Calculated properties

Q: What does GFN1-xTB (tight binding) give for trigonal HfSi3C4 (space group No. 156) (at a pressure of 20 GPa)?
A: The average volume per atom is 11.4 A^3/atom.